Relaxed structures from a DFT study of these cases:
- P on Si's site with added H near the interface of HfO2/SiO2 on Si(001)
- P on Si's site near the interface of HfO2/SiO2 on Si(001)

They can include metastable forms and reference structures, such as a clean host or a free molecule. Learned potentials proposed many of the starting structures, and made any amorphous part.

A periodic cell (H5Hf33O130PSi121, charge +1, net moment 1 μB), relaxed in r2SCAN:
290
Lattice="10.8885 0 0 0 10.8885 0 1.0762 -0.3654 37.9438" pbc="T T T"
O 2.868 2.729 0.153
O 8.332 8.115 0.207
Si 9.477 9.269 0.245
Si 4.048 3.853 0.27
Si 1.602 1.733 0.402
Si 2.019 7.045 0.353
Si 4.118 9.388 0.399
Si 7.526 1.8 0.545
Si 7.216 6.968 0.48
Si 9.197 3.582 0.585
Si 0.26 8.146 1.53
Si 2.84 0.05 1.601
Si 5.692 2.779 1.645
Si 8.5 0.024 1.696
Si 3.045 5.463 1.706
Si 5.646 8.195 1.728
Si 0.111 2.766 1.839
Si 8.326 5.383 1.787
Si 4.285 1.373 2.964
Si 1.576 4.156 3.049
Si 9.804 6.794 2.985
Si 1.544 9.53 2.988
Si 7.052 9.573 3.023
Si 6.943 4.106 3.15
Si 4.356 6.806 3.115
Si 9.797 1.296 3.179
Si 5.644 0.014 4.371
Si 2.936 2.734 4.359
Si 8.366 2.707 4.431
Si 0.239 5.487 4.431
Si 2.927 8.188 4.381
Si 8.421 8.171 4.35
Si 5.659 5.472 4.525
Si 0.27 10.837 4.484
Si 1.615 1.373 5.782
Si 6.997 1.354 5.758
Si 4.252 4.085 5.778
Si 9.759 4.088 5.762
Si 1.587 6.846 5.781
Si 7.071 6.853 5.788
Si 4.298 9.535 5.764
Si 9.746 9.499 5.784
Si 8.375 0 7.103
Si 0.227 2.726 7.139
Si 5.632 2.72 7.096
Si 2.939 5.472 7.143
Si 8.417 5.468 7.13
Si 2.96 0.013 7.156
Si 0.217 8.159 7.157
Si 5.676 8.182 7.158
Si 7.037 4.051 8.404
Si 9.733 1.341 8.481
Si 4.322 1.385 8.512
Si 1.575 4.125 8.494
Si 4.337 6.774 8.519
Si 9.752 6.814 8.535
Si 1.594 9.51 8.496
Si 7.042 9.566 8.506
Si 11.073 -0.039 9.824
Si 8.352 2.722 9.829
Si 2.949 2.766 9.838
Si 5.683 0.036 9.873
Si 11.104 5.447 9.883
Si 2.979 8.155 9.859
Si 8.379 8.2 9.873
Si 5.807 5.308 10.01
H 6.784 4.324 10.852
Si 1.539 1.388 11.074
Si 9.667 4.106 11.186
Si 1.586 6.823 11.218
Si 4.343 9.55 11.2
Si 7.02 1.383 11.288
Si 4.263 4.099 11.309
Si 7.002 6.898 11.262
Si 9.702 9.557 11.272
Si 2.954 0.104 12.39
Si 11.04 2.674 12.428
Si 8.331 5.492 12.574
Si 11.108 8.182 12.58
Si 8.319 -0.02 12.725
P 5.652 2.73 12.661
Si 2.937 5.529 12.657
Si 5.665 8.231 12.655
Si 1.488 4.051 13.732
Si 1.671 9.617 13.75
Si 4.277 1.329 13.924
Si 9.796 1.335 13.938
Si 6.983 4.12 14.006
Si 9.739 6.826 13.95
Si 4.246 6.954 14.066
Si 6.998 9.495 14.191
Si 2.623 2.556 15.074
Si 10.905 5.187 15.106
Si 0.569 0.188 15.174
Si 8.697 2.943 15.194
Si 3.274 8.808 15.247
Si 5.809 5.763 15.321
Si 5.106 10.438 15.267
Si 8.237 7.832 15.477
O 1.63 1.364 15.583
O 9.764 4.109 15.658
O 7.084 6.699 15.718
H 0.819 5.778 16.195
O 3.045 3.356 16.413
O 8.139 2.176 16.515
O 11.194 10.267 16.573
H 5.358 0.031 16.653
O 5.086 5.427 16.732
O 2.481 8.678 16.698
O 8.879 8.089 16.965
Si 1.268 9.376 17.56
O 6.452 3.562 17.86
Si 7.831 2.722 18.019
Si 2.572 3.391 17.971
O 10.015 5.914 17.986
O 1.044 3.979 18.069
Si 5.297 4.659 18.14
Si 9.768 7.502 18.212
O 11.205 8.248 18.212
O 9.205 3.475 18.48
O 2.664 1.898 18.552
O 3.808 4.221 18.644
Si 10.48 4.498 18.658
O 1.945 10.272 18.714
O 7.408 1.519 18.979
O 5.944 5.578 19.296
Si 2.061 0.779 19.543
O 8.99 7.747 19.633
O 11.452 1.307 19.9
O 6.659 10.08 19.986
O 10.709 4.749 20.221
Si 7.522 0.555 20.265
O 9.125 0.284 20.413
Si 6.387 5.202 20.818
O 2.937 0.603 20.877
Si 10.378 1.053 21.06
O 7.829 4.537 21.07
Si 9.192 8.007 21.232
Hf 5.991 8.819 21.334
O 5.28 4.17 21.438
O 6.388 6.679 21.508
O 10.372 8.966 21.566
O 7.08 1.215 21.66
O 3.249 5.769 21.663
Hf 9.709 4.478 21.847
O 10.019 2.435 21.902
O 4.138 8.243 21.863
O 9.315 6.595 22.078
O 1.543 7.706 22.15
O 7.859 8.593 22.062
O 2.852 3.154 22.171
Si 3.885 4.38 22.199
O 11.02 0.291 22.338
Si 3.009 7.198 22.368
O 5.375 10.3 22.585
Hf 3.152 1.048 22.801
O 11.29 4.828 23.146
Hf 0.686 9.244 23.123
Hf 7.58 6.66 23.343
O 2.575 9.968 23.285
Hf 6.575 0.863 23.552
O 4.902 1.978 23.594
O 1.583 1.823 23.73
O 6.468 5.029 23.816
O 3.835 4.618 23.853
O 8.857 4.879 23.948
Hf 10.429 1.549 23.967
O 8.403 1.997 24.011
O 3.344 7.226 24.043
O 5.875 7.638 24.031
Hf 4.427 9.213 24.136
Hf 1.842 3.839 24.177
Hf 10.428 6.044 24.74
O 11.459 7.839 24.659
O 10.632 10.61 24.736
O 8.731 7.467 24.792
O 6.215 10.159 24.898
Hf 7.497 3.622 25.015
Hf 5.036 5.941 24.983
O 3.711 0.348 25.054
O 10.996 3.087 25.259
O 1.378 5.491 25.468
O 6.578 1.684 25.555
Hf 4.54 2.214 25.732
O 2.712 3.02 25.899
O 5.583 4.026 25.925
Hf 2.152 7.328 26.011
O 3.712 8.784 26.034
O 6.698 6.283 26.319
O 3.757 6.037 26.507
O 8.598 9.78 26.525
O 9.787 6.003 26.612
Hf 6.813 -0.239 26.765
O 1.451 0.786 26.85
Hf 8.295 7.598 26.789
Hf 10.517 10.43 26.791
O 7.992 3.767 26.906
O 1.275 9.129 26.869
Hf 3.013 10.485 26.908
O 9.92 1.464 27.031
Hf 0.933 2.725 27.159
O 4.686 0.895 27.354
O 6.495 8.819 27.56
Hf 6.505 4.925 27.891
O 9.968 7.952 28.023
O 1.938 6.91 28.07
O 7.263 1.139 28.195
O 10.385 3.921 28.205
O 2.238 3.797 28.32
Hf 8.871 2.503 28.378
O 4.902 3.669 28.445
Hf 3.372 5.48 28.491
O 8.018 6.181 28.549
Hf 9.95 5.862 28.753
O 5.219 6.393 28.847
O 2.766 9.727 28.866
O 10.616 10.342 28.874
Hf 0.83 8.52 28.976
Hf 5.594 1.886 29.204
O 0.921 1.874 29.349
O 7.294 3.478 29.404
Hf 5.764 8.332 29.39
O 5.404 10.486 29.656
O 3.726 1.512 29.901
O 11.064 6.945 30.116
Hf 2.354 2.975 30.2
O 9.272 1.887 30.274
O 2.904 5.119 30.38
O 7.378 8.208 30.372
Hf 3.601 10.366 30.518
Hf 10.895 0.497 30.584
O 9.533 4.671 30.744
O 4.401 8.474 30.891
O 0.92 9.369 30.885
O 5.85 2.505 31.239
Hf 7.925 3.25 31.392
O 1.941 0.865 31.607
O 1.054 3.696 31.654
Si 7.707 8.412 31.94
Si 10.575 4.511 31.959
O 3.501 3.388 32.071
O 7.071 4.932 32.08
Hf 11.16 7.873 32.132
O 9.169 7.853 32.209
O 9.879 0.097 32.277
O 2.392 7.218 32.259
O 7.456 9.96 32.312
Si 4.828 2.603 32.511
Hf 2.512 5.191 32.454
O 7.808 1.717 32.636
O 11.232 5.821 32.624
O 3.208 9.843 32.7
O 6.499 7.596 32.761
Si 8.405 0.253 32.918
O 4.255 1.124 32.894
O 4.722 5.949 32.947
Si 2.743 0.48 32.992
Hf 4.054 7.959 32.953
O 9.762 3.596 33.067
Si 6.371 5.944 33.092
O 5.439 3.319 33.846
O 11.2 8.719 33.93
O 1.923 0.781 34.316
O 2.43 5.199 34.421
O 8.263 0.068 34.545
O 7.182 5.84 34.51
Si 9.981 3.442 34.722
O 3.413 7.622 34.819
O 11.504 2.887 35.077
O 3.485 2.542 35.342
O 8.788 2.515 35.266
O 9.638 4.915 35.284
O 9.257 7.469 35.251
Si 1.953 1.961 35.436
Si 5.112 2.797 35.368
Si 2.44 6.456 35.432
Si 10.757 8.137 35.355
Si 7.81 1.245 35.55
O 6.197 1.572 35.526
Si 8.484 6.061 35.464
O 11.824 6.985 35.746
O 5.442 3.804 36.618
O 10.806 9.226 36.6
O 1.862 1.271 36.907
O 2.873 5.884 36.901
O 7.869 5.992 36.973
O 8.153 0.781 37.056
H 5.845 9.598 37.137
H 10.769 3.654 37.21
O 4.111 7.887 37.877

A periodic cell (H5Hf33O130PSi121, charge +1, net moment 1 μB), relaxed in r2SCAN:
290
Lattice="10.8885 0 0 0 10.8885 0 1.0762 -0.3654 37.9438" pbc="T T T"
O 2.865 2.735 0.144
O 8.326 8.123 0.196
Si 9.474 9.274 0.24
Si 4.046 3.859 0.266
Si 1.6 1.738 0.396
Si 2.014 7.047 0.351
Si 4.114 9.39 0.388
Si 7.524 1.803 0.542
Si 7.212 6.975 0.472
Si 9.195 3.584 0.578
Si 0.254 8.15 1.517
Si 2.837 0.054 1.585
Si 5.688 2.784 1.631
Si 8.497 0.026 1.692
Si 3.041 5.467 1.7
Si 5.643 8.2 1.717
Si 0.11 2.769 1.833
Si 8.322 5.389 1.77
Si 4.28 1.378 2.949
Si 1.571 4.162 3.046
Si 9.797 6.798 2.971
Si 1.541 9.534 2.971
Si 7.044 9.578 3.019
Si 6.942 4.11 3.132
Si 4.354 6.809 3.104
Si 9.793 1.301 3.172
Si 2.935 2.738 4.35
Si 8.413 8.17 4.34
Si 5.636 0.027 4.358
Si 8.359 2.713 4.415
Si 0.224 5.493 4.415
Si 2.922 8.193 4.359
Si 5.66 5.473 4.507
Si 0.268 10.839 4.465
Si 6.986 1.369 5.749
Si 4.293 9.541 5.742
Si 1.611 1.373 5.767
Si 4.265 4.082 5.766
Si 9.744 4.095 5.752
Si 1.579 6.849 5.754
Si 7.069 6.843 5.782
Si 9.743 9.503 5.765
Si 2.953 0.014 7.135
Si 8.367 0.008 7.076
Si 0.218 2.73 7.115
Si 5.64 2.729 7.11
Si 2.929 5.472 7.096
Si 8.402 5.453 7.138
Si 0.212 8.162 7.132
Si 5.671 8.192 7.121
Si 4.318 1.378 8.496
Si 9.707 1.361 8.457
Si 1.586 4.121 8.455
Si 7.002 4.081 8.468
Si 4.301 6.799 8.471
Si 9.753 6.813 8.507
Si 1.571 9.526 8.476
Si 7.038 9.568 8.474
Si 11.049 -0.021 9.8
Si 8.34 2.72 9.841
Si 2.953 2.767 9.814
Si 5.669 5.44 9.848
Si 11.127 5.449 9.837
Si 2.957 8.171 9.826
Si 8.377 8.198 9.835
Si 5.681 0.022 9.853
Si 1.548 1.374 11.05
Si 9.729 4.081 11.14
Si 4.307 4.105 11.249
Si 1.604 6.811 11.192
Si 6.992 6.852 11.178
Si 4.353 9.516 11.177
Si 9.703 9.544 11.245
Si 7.026 1.346 11.28
Si 2.953 0.069 12.356
Si 11.057 2.648 12.419
Si 8.487 5.59 12.433
Si 11.146 8.197 12.544
P 5.612 2.671 12.616
Si 2.953 5.501 12.624
Si 5.674 8.17 12.623
Si 8.319 -0.063 12.718
H 7.595 4.729 13.362
Si 1.494 4.035 13.718
Si 1.677 9.616 13.736
Si 4.251 1.3 13.885
Si 9.786 1.316 13.914
Si 9.791 6.864 13.912
Si 4.246 6.92 14.046
Si 6.985 9.439 14.169
Si 6.504 3.576 14.534
Si 2.632 2.548 15.063
Si 10.858 5.151 15.057
Si 0.569 0.189 15.158
Si 8.661 2.844 15.246
Si 3.27 8.787 15.231
Si 5.1 10.414 15.229
Si 5.756 5.701 15.351
Si 8.222 7.76 15.436
O 1.618 1.373 15.575
O 9.659 4.114 15.564
O 7.14 6.541 15.565
H 0.74 5.712 16.183
O 3.069 3.346 16.402
H 5.369 0.015 16.61
O 8.318 2.068 16.639
O 11.193 10.269 16.555
O 2.473 8.672 16.683
O 5.085 5.558 16.823
O 8.832 7.995 16.943
Si 1.259 9.373 17.545
O 6.567 3.635 17.728
Si 2.625 3.362 17.971
O 10.055 5.894 18.005
Si 7.897 2.741 18.061
O 1.109 3.981 18.102
Si 5.361 4.658 18.14
Si 9.757 7.475 18.198
O 11.176 8.25 18.175
O 2.687 1.859 18.532
O 9.267 3.48 18.549
O 3.898 4.14 18.641
Si 10.547 4.501 18.7
O 1.931 10.253 18.715
O 7.344 1.636 19.074
O 6.006 5.527 19.328
Si 2.075 0.761 19.543
O 8.986 7.734 19.622
O 0.591 1.317 19.91
O 6.666 10.116 19.997
Si 7.526 0.59 20.29
O 10.776 4.775 20.257
O 9.135 0.327 20.369
O 2.953 0.591 20.878
Si 6.416 5.189 20.86
Si 10.389 1.066 21.056
O 7.858 4.531 21.117
Si 9.208 8.007 21.219
Hf 6.009 8.835 21.339
O 5.305 4.161 21.472
O 6.407 6.681 21.518
O 10.396 8.964 21.532
O 7.124 1.207 21.712
O 3.276 5.768 21.666
O 10.039 2.444 21.907
Hf 9.744 4.488 21.864
O 4.159 8.245 21.86
O 9.334 6.605 22.081
O 1.564 7.706 22.144
O 7.88 8.602 22.054
O 2.871 3.151 22.18
Si 3.903 4.378 22.214
O 11.004 0.285 22.337
Si 3.03 7.199 22.366
O 5.386 10.306 22.598
Hf 3.171 1.047 22.805
Hf 0.697 9.24 23.111
O 11.316 4.839 23.163
Hf 7.601 6.669 23.349
O 2.582 9.969 23.285
Hf 6.59 0.859 23.587
O 4.919 1.979 23.61
O 1.595 1.817 23.726
O 6.489 5.038 23.822
O 3.846 4.621 23.866
Hf 10.441 1.544 23.971
O 8.421 2.002 24.032
O 8.879 4.886 23.957
O 3.362 7.23 24.042
O 5.892 7.646 24.036
Hf 4.437 9.213 24.143
Hf 1.857 3.834 24.189
O 11.478 7.838 24.653
O 10.644 10.605 24.737
Hf 10.445 6.048 24.754
O 8.748 7.475 24.801
O 6.223 10.155 24.917
Hf 7.515 3.628 25.021
Hf 5.054 5.946 24.988
O 3.722 0.348 25.056
O 11.012 3.083 25.263
O 1.393 5.49 25.484
O 6.594 1.684 25.576
Hf 4.555 2.216 25.743
O 2.725 3.016 25.907
O 5.598 4.029 25.925
Hf 2.166 7.329 26.015
O 3.724 8.784 26.039
O 6.711 6.284 26.324
O 3.773 6.04 26.511
O 8.605 9.783 26.536
O 9.799 6.005 26.622
Hf 6.818 -0.241 26.786
Hf 8.305 7.601 26.798
Hf 10.525 10.43 26.794
O 1.459 0.785 26.851
O 8.006 3.77 26.912
O 1.284 9.127 26.871
Hf 3.021 10.485 26.911
O 9.929 1.464 27.035
Hf 0.942 2.723 27.166
O 4.697 0.888 27.359
O 6.506 8.811 27.568
Hf 6.516 4.925 27.895
O 9.977 7.954 28.031
O 1.953 6.913 28.074
O 7.275 1.137 28.21
O 10.395 3.922 28.211
O 2.248 3.796 28.323
Hf 8.882 2.503 28.384
O 4.913 3.662 28.437
Hf 3.381 5.479 28.492
O 8.026 6.182 28.555
Hf 9.958 5.862 28.76
O 5.228 6.386 28.853
O 2.772 9.73 28.868
O 10.625 10.343 28.876
Hf 0.839 8.521 28.98
Hf 5.603 1.887 29.21
O 0.929 1.874 29.348
O 7.302 3.48 29.407
Hf 5.771 8.325 29.397
O 5.413 10.482 29.657
O 3.735 1.512 29.903
O 11.076 6.944 30.119
Hf 2.361 2.974 30.204
O 9.284 1.892 30.279
O 2.915 5.117 30.381
O 7.386 8.204 30.376
Hf 3.611 10.366 30.52
Hf 10.903 0.497 30.587
O 9.538 4.676 30.743
O 4.405 8.472 30.892
O 0.925 9.37 30.887
O 5.855 2.509 31.24
Hf 7.931 3.252 31.396
O 1.947 0.867 31.606
O 1.057 3.698 31.653
Si 7.713 8.41 31.944
Si 10.579 4.513 31.959
O 3.503 3.385 32.075
O 7.074 4.935 32.075
Hf 11.166 7.874 32.135
O 9.174 7.85 32.212
O 9.883 0.097 32.277
O 2.396 7.219 32.26
O 7.461 9.959 32.311
Si 4.833 2.603 32.512
Hf 2.517 5.192 32.455
O 7.811 1.716 32.634
O 11.237 5.822 32.626
O 3.212 9.843 32.699
O 6.501 7.597 32.762
Si 8.409 0.252 32.918
O 4.262 1.122 32.891
O 4.724 5.949 32.945
Si 2.748 0.481 32.991
Hf 4.057 7.959 32.957
O 9.761 3.599 33.063
Si 6.374 5.944 33.09
O 5.444 3.32 33.846
O 11.205 8.723 33.929
O 1.925 0.782 34.313
O 2.432 5.2 34.421
O 8.264 0.069 34.544
O 7.185 5.838 34.505
Si 9.981 3.444 34.72
O 3.414 7.621 34.819
O 11.505 2.889 35.069
O 9.259 7.471 35.244
O 3.487 2.544 35.335
O 8.788 2.517 35.261
O 9.639 4.917 35.281
Si 1.954 1.964 35.432
Si 5.113 2.801 35.367
Si 2.439 6.456 35.433
Si 10.758 8.141 35.354
Si 7.811 1.247 35.548
O 6.197 1.574 35.526
Si 8.486 6.064 35.461
O 11.824 6.987 35.742
O 5.441 3.811 36.613
O 10.806 9.232 36.595
O 1.859 1.275 36.901
O 2.87 5.883 36.9
O 7.865 5.997 36.966
O 8.156 0.781 37.052
H 5.842 9.596 37.124
H 10.769 3.648 37.201
O 4.107 7.888 37.87

A periodic cell (H5Hf33O130PSi121, charge +2), relaxed in r2SCAN:
290
Lattice="10.8885 0 0 0 10.8885 0 1.0762 -0.3654 37.9438" pbc="T T T"
O 2.863 2.735 0.162
O 8.324 8.124 0.214
Si 9.472 9.274 0.235
Si 4.045 3.859 0.26
Si 2.014 7.047 0.342
Si 1.596 1.738 0.391
Si 4.114 9.393 0.384
Si 7.523 1.804 0.534
Si 7.209 6.973 0.469
Si 9.195 3.586 0.574
Si 0.254 8.15 1.513
Si 2.835 0.056 1.583
Si 5.688 2.785 1.63
Si 8.497 0.028 1.687
Si 3.041 5.468 1.695
Si 5.641 8.201 1.715
Si 0.107 2.771 1.831
Si 8.319 5.388 1.772
Si 4.279 1.378 2.946
Si 1.571 4.163 3.041
Si 9.797 6.799 2.968
Si 1.541 9.533 2.968
Si 7.044 9.579 3.014
Si 6.94 4.109 3.134
Si 4.352 6.811 3.1
Si 9.792 1.302 3.169
Si 2.934 2.739 4.345
Si 8.413 8.172 4.335
Si 5.636 0.026 4.355
Si 8.361 2.713 4.415
Si 0.226 5.493 4.412
Si 2.922 8.194 4.357
Si 5.657 5.475 4.506
Si 0.268 10.84 4.462
Si 6.986 1.368 5.747
Si 4.293 9.54 5.741
Si 1.611 1.374 5.764
Si 4.261 4.082 5.764
Si 9.748 4.096 5.751
Si 1.58 6.849 5.752
Si 7.07 6.845 5.778
Si 9.744 9.503 5.762
Si 2.954 0.015 7.133
Si 8.369 0.009 7.073
Si 0.22 2.729 7.117
Si 5.639 2.729 7.105
Si 2.928 5.474 7.097
Si 8.404 5.454 7.133
Si 0.216 8.165 7.128
Si 5.672 8.191 7.122
Si 4.319 1.38 8.493
Si 9.711 1.359 8.458
Si 1.589 4.12 8.46
Si 7.003 4.081 8.46
Si 4.3 6.799 8.475
Si 9.756 6.815 8.501
Si 1.573 9.527 8.475
Si 7.038 9.572 8.472
Si 11.056 -0.02 9.803
Si 8.329 2.715 9.835
Si 2.96 2.767 9.82
Si 5.671 5.43 9.848
Si 11.13 5.459 9.838
Si 2.959 8.174 9.828
Si 8.392 8.211 9.828
Si 5.679 0.024 9.853
Si 1.554 1.377 11.055
Si 9.738 4.055 11.134
Si 1.61 6.812 11.195
Si 6.978 6.874 11.162
Si 4.356 9.518 11.181
Si 9.71 9.55 11.249
Si 7.032 1.333 11.286
Si 4.304 4.111 11.264
Si 2.958 0.07 12.362
Si 11.069 2.646 12.435
Si 8.581 5.684 12.351
Si 11.154 8.201 12.544
P 5.615 2.661 12.635
Si 2.955 5.506 12.635
Si 5.678 8.182 12.637
Si 8.323 -0.066 12.726
H 7.491 4.84 13.266
Si 1.504 4.038 13.729
Si 1.684 9.62 13.752
Si 4.241 1.283 13.92
Si 9.8 1.302 13.92
Si 9.806 6.878 13.954
Si 4.231 6.942 14.053
Si 6.988 9.447 14.182
Si 6.738 3.846 14.264
Si 2.622 2.548 15.087
Si 10.891 5.159 15.084
Si 0.568 0.177 15.178
Si 8.706 2.85 15.236
Si 3.266 8.796 15.256
Si 5.108 10.409 15.264
Si 5.731 5.753 15.371
Si 8.217 7.781 15.46
O 1.614 1.366 15.582
O 9.694 4.112 15.576
O 7.132 6.556 15.581
H 0.769 5.741 16.2
O 3.063 3.344 16.417
H 5.385 0.016 16.641
O 8.204 2.091 16.571
O 11.185 10.251 16.562
O 2.466 8.665 16.694
O 5.055 5.522 16.81
O 8.833 8.013 16.95
Si 1.25 9.362 17.568
O 6.485 3.594 17.725
Si 7.834 2.724 18.042
Si 2.584 3.361 17.986
O 10.022 5.885 17.978
O 1.059 3.965 18.066
Si 5.316 4.646 18.16
Si 9.747 7.465 18.214
O 11.175 8.227 18.177
O 2.66 1.86 18.536
O 9.216 3.467 18.479
O 3.84 4.166 18.652
Si 10.497 4.483 18.681
O 1.925 10.253 18.718
O 7.326 1.588 19.033
O 5.992 5.521 19.315
Si 2.057 0.76 19.56
O 8.972 7.726 19.622
O 0.567 1.303 19.908
O 6.647 10.094 19.992
O 10.728 4.744 20.231
Si 7.503 0.569 20.284
O 9.114 0.321 20.362
O 2.942 0.588 20.881
Si 6.407 5.185 20.857
Si 10.364 1.056 21.06
O 7.847 4.514 21.088
Si 9.196 8.004 21.225
Hf 5.991 8.828 21.355
O 5.289 4.159 21.457
O 6.406 6.677 21.505
O 10.392 8.956 21.515
O 7.095 1.205 21.693
O 3.259 5.761 21.658
O 4.138 8.234 21.82
O 10.021 2.439 21.901
Hf 9.724 4.478 21.873
O 9.319 6.596 22.071
O 1.548 7.698 22.139
O 7.874 8.601 22.058
O 2.863 3.143 22.175
Si 3.89 4.374 22.21
O 10.977 0.276 22.339
Si 3.016 7.196 22.356
O 5.361 10.308 22.598
Hf 3.164 1.042 22.817
Hf 0.684 9.233 23.11
O 11.305 4.832 23.151
O 2.569 9.96 23.28
Hf 7.593 6.673 23.352
Hf 6.577 0.858 23.583
O 4.91 1.982 23.611
O 1.579 1.81 23.719
O 6.478 5.04 23.81
O 3.834 4.621 23.859
O 8.868 4.881 23.947
Hf 10.427 1.537 23.98
O 8.406 1.998 24.02
O 3.356 7.233 24.03
O 5.88 7.653 24.013
Hf 1.845 3.829 24.185
Hf 4.421 9.218 24.152
O 11.468 7.832 24.649
O 10.636 10.598 24.738
Hf 10.436 6.041 24.753
O 8.744 7.472 24.797
O 6.212 10.155 24.913
O 3.709 0.345 25.048
Hf 7.5 3.625 25.015
Hf 5.043 5.946 24.979
O 11.001 3.083 25.259
O 1.386 5.486 25.476
O 6.584 1.683 25.571
Hf 4.546 2.216 25.748
O 2.714 3.011 25.9
O 5.587 4.029 25.913
Hf 2.156 7.325 26.013
O 3.715 8.781 26.041
O 6.703 6.282 26.31
O 3.764 6.039 26.503
O 8.595 9.779 26.532
O 9.792 6 26.619
Hf 6.808 -0.246 26.786
O 1.449 0.783 26.848
Hf 8.297 7.6 26.798
Hf 10.514 10.426 26.796
O 7.995 3.767 26.904
O 1.274 9.123 26.868
Hf 3.008 10.482 26.913
O 9.919 1.462 27.027
Hf 0.932 2.721 27.166
O 4.688 0.881 27.354
O 6.5 8.804 27.564
Hf 6.507 4.923 27.887
O 9.968 7.951 28.028
O 1.942 6.907 28.069
O 7.266 1.134 28.205
O 10.385 3.919 28.208
O 2.242 3.791 28.319
Hf 8.872 2.5 28.379
O 4.906 3.653 28.422
Hf 3.371 5.475 28.488
O 8.016 6.181 28.547
Hf 9.948 5.858 28.759
O 5.22 6.381 28.846
O 2.762 9.726 28.865
O 10.616 10.34 28.875
Hf 0.831 8.518 28.978
Hf 5.596 1.884 29.206
O 0.921 1.871 29.345
O 7.294 3.479 29.402
Hf 5.766 8.32 29.395
O 5.405 10.474 29.65
O 3.729 1.508 29.901
O 11.067 6.942 30.118
Hf 2.353 2.97 30.201
O 9.273 1.889 30.275
O 2.91 5.113 30.377
O 7.38 8.2 30.376
Hf 3.604 10.361 30.516
Hf 10.895 0.495 30.585
O 9.531 4.674 30.742
O 4.398 8.467 30.89
O 0.919 9.368 30.885
O 5.85 2.506 31.237
Hf 7.924 3.25 31.391
O 1.941 0.866 31.605
O 1.052 3.697 31.65
Si 7.707 8.41 31.943
Si 10.574 4.512 31.956
O 3.498 3.384 32.072
O 7.069 4.932 32.078
Hf 11.159 7.871 32.13
O 9.168 7.852 32.216
O 9.877 0.096 32.277
O 2.391 7.217 32.259
O 7.454 9.959 32.309
Hf 2.511 5.191 32.45
Si 4.827 2.602 32.508
O 7.806 1.717 32.638
O 11.231 5.821 32.625
O 3.209 9.842 32.697
O 6.495 7.596 32.763
Si 8.403 0.252 32.914
O 4.257 1.123 32.896
O 4.718 5.947 32.946
Si 2.744 0.479 32.988
Hf 4.053 7.958 32.952
O 9.759 3.597 33.064
Si 6.368 5.943 33.088
O 5.438 3.319 33.843
O 11.205 8.718 33.93
O 1.923 0.782 34.314
O 2.424 5.197 34.42
O 8.26 0.066 34.543
O 7.18 5.838 34.507
Si 9.978 3.443 34.717
O 3.411 7.62 34.821
O 11.501 2.889 35.076
O 3.484 2.543 35.346
O 8.789 2.516 35.269
O 9.636 4.914 35.285
O 9.257 7.47 35.254
Si 1.95 1.964 35.428
Si 5.11 2.799 35.361
Si 2.436 6.454 35.426
Si 10.757 8.136 35.35
Si 7.808 1.246 35.542
O 6.195 1.575 35.531
Si 8.483 6.06 35.456
O 11.823 6.988 35.755
O 5.438 3.808 36.613
O 10.801 9.23 36.596
O 1.855 1.276 36.904
O 2.872 5.88 36.898
O 7.864 5.994 36.968
O 8.15 0.779 37.052
H 5.844 9.601 37.124
H 10.776 3.662 37.205
O 4.105 7.891 37.875
